First-principles data

r2SCAN with HSE06 band edges predicts that V on Zr's site in ZnZrNb2O8 (P2) (in the growth that favours it most) has an energy of defect formation with the Fermi level at the gap centre of 0.36 eV.
r2SCAN+rVV10 gives Ca4SiN (Cmcm) a NN Ca–N separation of 2.28 Å and a NN Ca–Si separation of 3.22 Å.
DFT (r2SCAN) predicts that Fe2Co2NiIrAl2 (P-4m2) has an EFG tensor eigenvalue Vzz for Ir of -3.53 ×10²¹ V/m², a ηQ(Ir) of 0.00, a modulus of the iridium nuclear quadrupole coupling e²Qq/h of 69.6 MHz and a max. NQR freq. (Ir) of 34.8 MHz.
r2SCAN+SOC gives Ni2Pd2Pt5 (C2/m, monoclinic) a μ_orb of Ni (spins ∥ [1 0 0.82]) of 0.042 μ_B, a μ_orb of Pd (spins ∥ [1 0 0.82]) of 0.009 μ_B, a m_orb(Ni) for M ∥ b of 0.028 μ_B and a m_orb(Pd) for M ∥ b of 0.003 μ_B.
DFT (r2SCAN) predicts that Ti3Ni2Au (P-3m1) has a modulus of the gold nuclear quadrupole coupling e²Qq/h of 42.7 MHz and a max. NQR freq. (Au) of 21.4 MHz.
r2SCAN shifted to the HSE06 gap predicts that KIrF6 (R-3) has an optical absorption coefficient for vertical transitions at a wavelength of 589 nm of 14 per μm.
HSE06+SOC predicts that an AlAs/In0.1875Al0.8125As0.1875P0.8125 heterostructure, pseudomorphic on GaAs(001) has a ΔEc (In0.1875Al0.8125As0.1875P0.8125 relative to AlAs) of -0.159 eV.
r2SCAN with HSE06 band edges predicts that La on Ba's site in Ba2YTaO6 (I4/m) (in the growth that favours it most) (remark: further charges may be stable) has an energy of defect formation with the Fermi level at the gap centre of -0.89 eV.
r2SCAN+SOC predicts that ScCo2B4 (Immm, orthorhombic) has a μ_orb of Co (spins ∥ [0 1 −0.42]) of 0.041 μ_B and a cobalt orbital moment m_orb for S ∥ a of 0.024 μ_B.
r2SCAN+rVV10 gives BaAg2ZrS4 (I222, orthorhombic) a u_rms(Zr) along a at 298 K of 0.114 Å, an rms displacement of Zr along the b axis at 298 K of 0.118 Å, a Zr c-axis RMS displacement at 298 K of 0.116 Å, a u_rms(S) along a at 298 K of 0.123 Å, an rms displacement of S along the b axis at 298 K of 0.124 Å and a S c-axis RMS displacement at 298 K of 0.140 Å.
DFT (r2SCAN) gives VPd6Pt2 (Fmmm, orthorhombic) an EFG tensor eigenvalue Vzz for Pt of -9.44 ×10²¹ V/m² and a ηQ(Pt) of 0.23.
r2SCAN+SOC gives MnVF4 (Cmmm, orthorhombic) an orbital moment μL of Mn for spins parallel to the c axis of 0.002 μ_B and a manganese orbital moment m_orb for S ∥ a of 0.002 μ_B.